Sm2UO6 (Immm) / r²SCAN (remark: 4f levels left out) / heat of formation with spin-orbit effects included -3.716 eV/atom